According to HSE06 hybrid DFT, a (V_O + 2H) defect near the interface of orthorhombic Hf0.5Zr0.5O2(100) on an amorphous SiO2 layer (z = 5.7 Å into amorphous SiO2, with z = 0 at interface 1) (remark: one site in one model; the passivant doesn't stay bonded at the defect; includes a wider rearrangement of the stack; this method missed its lab check) has a transition level above valence band of orthorhombic Hf0.5Zr0.5O2 (+4/+2) of 0.61 eV. According to HISS, V_O near the orthorhombic Hf0.5Zr0.5O2(100)/amorphous Al2O3 interface (3.3 Å into the orthorhombic Hf0.5Zr0.5O2 layer from interface 1, coordinated by 1 Hf plus 2 Zr) (remark: one site in one model; the same calculation in HSE06 missed its lab check) has a transition level above valence band of orthorhombic Hf0.5Zr0.5O2 (+2/+1) of 4.43 eV, a transition level above valence band of orthorhombic Hf0.5Zr0.5O2 (+1/0) of 4.96 eV and a transition level above valence band of orthorhombic Hf0.5Zr0.5O2 (0/-2) of 5.94 eV.